α-Y2TiO5, oxygen-site chlorine, 4c site (0.49, 0.25, 0.11), most favorable growth conditions for this defect; r2SCAN with HSE06 band edges (remark: further charges may be stable); formation energy with the Fermi level at midgap: 0.07 eV
ψ-Au3In2, (10-10) surface, terminated by half a layer of Au over AuIn; r2SCAN meta-GGA; work function Φ: 4.45 eV
gallium nitride, gallium-site manganese next to gallium-site calcium; r2SCAN meta-GGA; binding energy (Ca_Ga (q = 0) + Mn_Ga (q = +1) -> (Ca_Ga-Mn_Ga) (q = +1), positive if bound): 1.46 eV; binding energy (Ca_Ga (q = -1) + Mn_Ga (q = +1) -> (Ca_Ga-Mn_Ga) (q = 0), positive if bound): 0.83 eV; binding energy (Ca_Ga (q = -1) + Mn_Ga (q = 0) -> (Ca_Ga-Mn_Ga) (q = -1), positive if bound): 0.36 eV; binding energy (Ca_Ga (q = -1) + Mn_Ga (q = -1) -> (Ca_Ga-Mn_Ga) (q = -2), positive if bound): -0.43 eV
BaAg2MgV2O8 (No. 147), (10-10) surface, terminated by O (out of AgVO2) over AgVO (out of AgVO2) and O; r2SCAN meta-GGA; energy of occupied surface states above the valence band maximum: 0.21 eV; mean in-plane tensile surface stress: 1.7 N/m
calcium acid pyrophosphate (No. 15), neutral hydrogen monovacancy, H-rich chemical potentials; r2SCAN meta-GGA; formation energy without structural relaxation: 3.27 eV; variation of the total magnetic moment: 1 Bohr magnetons
LaAlO3, Ag migration by the interstitial mechanism, rhombohedral, charge +1; HSE06 hybrid DFT (remark: this method missed its lab check); three-dimensional diffusion barrier: 1.18 eV
magnesium oxide, hydrogen at an interstitial site next to hydrogen at an interstitial site; HSE06 hybrid DFT; metastable E(2+/1+) - E_VBM: 4.37 eV; metastable E_CBM - E(2+/1+): 2.17 eV; metastable E(1+/0) - E_VBM: 2.59 eV; metastable E_CBM - E(1+/0): 3.95 eV; metastable E(1-/2-) - E_VBM: 4.75 eV; metastable E_CBM - E(1-/2-): 1.79 eV
Ca2P2Se6 (No. 14), (100) surface, terminated by Se over Se and Ca, from the bulk band edges; r2SCAN meta-GGA; VBM depth below vacuum: 5.92 eV
spinel zinc indate (No. 227), (110) surface, terminated by half a layer of InO2 over ZnInO2, from the bulk band edges; HSE06 hybrid DFT; electron affinity: 4.79 eV
orthorhombic dimolybdenum carbide, (010) surface, terminated by Mo2C over Mo2C; r2SCAN meta-GGA; surface energy per unit area: 3.09 J/m²
Ba2AgGa3Al4 (No. 115), neutral barium monovacancy, Ba-rich chemical potentials; r2SCAN meta-GGA; defect formation energy: 3.34 eV
Na4MgTeO6 (No. 5), oxygen-site nitrogen, crystallographic site 4c, frac. coords. [0.2, 0.65, 0.71]; r2SCAN with HSE06 band edges; E(1+/0) - E_VBM: 1.36 eV; E_CBM - E(1+/0): 3.24 eV; E(0/1-) - E_VBM: 3.02 eV; E_CBM - E(0/1-): 1.58 eV